HSE06 on r2SCAN geometries predicts that a Ga atom (bonded to 4 O; 3.68 Å from the defect) at an O vacancy holding one H (charge -1; as H on metal; the missing O was bonded to 1 In and 2 Ga; nearest metals Ga at 1.6 Å, Ga at 2.0 Å, In at 2.2 Å, Ga at 3.3 Å and Ga at 3.3 Å) in amorphous InGaO_x (In/Ga = 1/5) (remark: such values missed their lab check; a learned potential made the glass; metals trap two of the electrons, and in HSE06 such forms are almost never as stable as charge +1) has a nuclear quadrupole coupling constant C_Q of ⁷¹Ga of 22.9 MHz.
DFT (LDA) predicts that rutile TiO2 with 2 Al_Ti and 1 V_O per 8-f.u. cell (pseudomorphic (110) film on MoO2, lowest-energy arrangement identified, space group P1, parent rutile axes, a ≤ b) (remark: not checked against measurements; the film keeps a shear from its dopants' order) has a unit cell parameter a of 4.681 Å, a unit-cell dimension b of 4.690 Å and a cell length c of 2.758 Å.
finite-field PBEsol predicts that those unreacted N-H bonds that were held in place (4 per cell) around the step N-H* + HfCl4 → N-HfCl3* + HCl on AlN(10-10) with all Al on-top sites singly occupied by NH2 and all N on-top sites by H (0.9 nm² supercell) (remark: not checked against measurements; the product may have lower forms; each bond is taken as a local mode) has a ΣI_IR of their stretches (after the step, E ∥ surface normal) of 88 km/mol.
r2SCAN+rVV10 predicts that non-polar orthorhombic (Pbcn) HfO2 with Se on 1.56% of the anion sites (σ = 0, Hf32O63Se supercell) has a mean Bader net atomic charge on hafnium of 2.73 e, a mean Bader net atomic charge on oxygen of -1.37 e and a mean Bader net atomic charge on selenium of -1.10 e.
rev-vdW-DF2 gives NO(ads) on Mo(110) with an initial EtCp coverage of 2.3 per nm² (1.75 nm² surface supercell) (remark: this method missed its lab check on clean surfaces) an adsorption energy (negative values indicate binding) of -3.76 eV.
harmonic transition-state theory on rev-vdW-DF2 predicts that the reaction Cu(P(CH3)3)(Cp)* → Cu(Cp)* + P(CH3)3* on Al-terminated θ-CuAl2(001) precovered with 15.9 Al per nm² (1.83 nm² cell) (remark: this method missed its lab check on clean surfaces' barriers; an adsorbed state may be short-lived; may be too fast, as any rise to the separated fragments isn't counted) has a log₁₀ of the forward rate constant kf (s⁻¹) at 200 °C of 8.2, a log₁₀ of the forward rate constant kf (s⁻¹) at 300 °C of 9.0 and a log₁₀ of the forward rate constant kf (s⁻¹) at 400 °C of 9.6.
DFT-PBEsol gives the band of the O-H stretch of OH bonded to Hf (one mode per cell) at the reacting site before the step O-H* + Si(nPr)Cl3 → O-Si(nPr)Cl2* + HCl on (-111) facet of monoclinic HfO2 hydroxylated to 2.3 terminal and 2.3 bridging OH sites per nm² (1.3 nm² supercell) a mean internuclear distance r of the bonds taking part in the stretch of 0.972 Å.
PBE0-D3(BJ)/SMD//B3LYP-D4 predicts that the aqueous cleavage of the Ge-O bond of GeF3-OSi(OH)3 (a cluster model of a silicate of Ge) by H3PO4 (3 further explicit waters, etchant at 1 mol/L, associative path) (remark: this method missed its lab check; no saddle was found, so a constrained structure stands in for it) has a Gibbs free energy of the first transition state (Ge-O bond formation) relative to the separated reactants at 25 °C of 7.7 kJ mol⁻¹.